DFT results

With PBEsol, we obtain for a neutral Se vacancy in Ni2Se3 (R-3c) (30-atom cell) a density of states within about 0.4 eV of the Fermi level of 0.622 states/eV per atom.
With OFR2, we obtain for AlNb2Ta (P4/mmm) a density of states within about 0.4 eV of the Fermi level of 0.705 states/eV per atom.